First-principles data

Mg/Ti co-substituted wurtzite GaN with cation-site fractions of 16.7% Mg and 16.7% Ti ((0001) film at -2% biaxial strain, one quasi-random Ga32Mg8Ti8N48 cell, single domain) was studied in DFT (r2SCAN) (remark: not checked against measurements), where its elastic constant C11 equals 327 GPa, its elastic constant C12 equals 151 GPa, its elastic constant C13 equals 114 GPa, its elastic constant C33 equals 334 GPa and its elastic constant C44 equals 75 GPa.

Within PBEsol ΔSCF on r2SCAN+rVV10 geometries, a C atom (bonded to H, 2 C and Co; one of 5 alike) of intact adsorbed CoCp(CO)2 on clean Mo(110) (coverage 0.89 per nm²) (remark: its lab check passed, but had no case like this) is found to have a core-level C 1s binding energy (from the Fermi level, calibrated to one measured line) of 284.62 eV.

Within transition-state theory on optB88-vdW//r2SCAN+rVV10, the reaction O-H* + RuO4 → O-RuO3(OH)* at a full inhibitor layer of butylphosphonic acid (bound by BuPO3H2 + OH* → PC4H10O3* + H2O; 3.4 per nm²), less one molecule per cell, on amorphous SiO2 with 4.1 OH per nm² (1.45 nm² cell, gas at 10 Pa) (remark: not checked against measurements; an unconfirmed saddle; one patch of a glass that a learned potential made; the slab has a lower form; with estimated vibrations) is found to have a log10 of the rate constant of the reaction from the adsorbed state in s⁻¹ (250 °C) of -1.1.

An O atom (bonded to 4 In; 3.19 Å from the defect) at an O vacancy holding one H (charge +1; as H on metal; the missing O was bonded to 1 In, 2 Ga and 1 Zn; nearest metals Ga at 1.8 Å, In at 2.0 Å, Ga at 2.5 Å, Zn at 2.6 Å and Ga at 3.7 Å) in amorphous mixed oxide of indium, gallium and zinc in the atomic proportions 1:2:1 was studied in LAK on r2SCAN geometries (remark: such values missed their lab check; a learned potential made the glass), where its quadrupole coupling C_Q of ¹⁷O equals 1.55 MHz.

Within hybrid DFT (HSE06), the F-Li pair (F_O–Li_Zn) in monoclinic IGZO [P2/m] (Ga and Zn ordered in rows, charge +1, spin 1/2, on the O site with 3 In and 1 Zn at a mean 2.12 Å, about Cs symmetry, nucleus: Ga with 5 O at 1.85 to 2.09 Å, 1.97 Å from the atom with the most spin, mean of 2 alike) (remark: the isotropic part lacks core polarization) is found to have a principal ⁶⁹Ga hyperfine value (smallest in size) of -65.1 MHz, a principal ⁶⁹Ga hyperfine value (middle in size) of -66.9 MHz and a principal ⁶⁹Ga hyperfine value (largest in size) of -69.1 MHz.

Si2H6 on β-Si3N4(0001) with 6.0 F and 6.0 NH per nm² (coverage 0.67 per nm², intact) was studied in rev-vdW-DF2//r2SCAN+rVV10 (remark: not checked against measurements), where its adsorption energy (negative if bound) equals -0.31 eV.

an As dangling bond (backed by two Ga and one In) with added H near the interface of Al2O3 on In0.5Ga0.5As(110) (1.0 Å into the In0.5Ga0.5As from interface 2, the lower (110) face of In0.5Ga0.5As against Al2O3) was studied in DFT (r2SCAN) (remark: one site in one model; this method missed its lab check), where its As-H bond length (charge state 0) equals 1.515 Å, its harmonic As-H stretch wavenumber (charge state 0) equals 2173 cm-1, its anharmonic As-H stretch wavenumber (charge state 0) equals 2092 cm-1, its harmonic As-D stretch wavenumber (charge state 0) equals 1547 cm-1 and its anharmonic As-D stretch wavenumber (charge state 0) equals 1506 cm-1.

Within RPBE//r2SCAN+rVV10, the reaction OH(surface) + HBr(g) → Br(surface) + H2O(g) on hydroxylated monoclinic ZrO2(-111), with 4.5 bridging OH per nm², after replacing 4.5 OH per nm² by Br (1.33 nm² cell) (remark: not checked against measurements) is found to have a mean reaction energy (from zero up to this coverage) of -0.24 eV and a mean reaction energy (from 3.0 per nm² up to this coverage) of 0.10 eV.

the gas-phase dissociation MgCp(SH) → MgCp + SH was studied in PBE0-D3(BJ)//ωB97X-D3(BJ) (remark: not checked against measurements), where its bond dissociation energy at 0 K equals 3.54 eV.

Within harmonic transition-state theory on optB88-vdW//rev-vdW-DF2, the reaction Ta(N(CH3)2)3(NH)* → Ta(HN(CH3)2)(N(CH3)2)2N* on N-terminated ε-TaN(10-11) (remark: the same calculation in rev-vdW-DF2 missed its lab check on barriers) is found to have a log10 of the forward rate constant in s⁻¹ (200 °C) of -0.5, a log10 of the forward rate constant in s⁻¹ (300 °C) of 1.9, a log10 of the forward rate constant in s⁻¹ (400 °C) of 3.6 and a log10 of the backward rate constant in s⁻¹ (300 °C) of 4.7.

Within PBEsol ΔSCF on r2SCAN+rVV10 geometries, a surface Ni atom (bonded to 6 Al and 4 Ni, and to Al of the adsorbate; 0.2 Å below the adsorbate-free surface's top heavy atom; one of 2 alike) beside intact adsorbed AlEt3 on bare NiAl(110) (coverage 1.08 per nm²) (remark: its lab check passed, but had no case like this) is found to have a core-level Ni 2p3/2 binding energy (from the Fermi level, calibrated to one measured line) of 852.62 eV and a core-level Ni 2p3/2 binding-energy shift (relative to the substrate's own line) of -0.25 eV.

Within PBEsol ΔSCF on r2SCAN+rVV10 geometries, an O atom (in C5MoO5; bonded to C; one of 3 alike) of the adsorbed product of the step Mo(CO)6 → Mo(CO)5* + CO* on clean W(110) (coverage 0.88 per nm²) (remark: its lab check passed, but had no case like this; the product may have lower forms; a charge-transfer final state, so the main line may lie higher) is found to have a core-level O 1s binding energy (from the Fermi level, calibrated to one measured line) of 532.45 eV.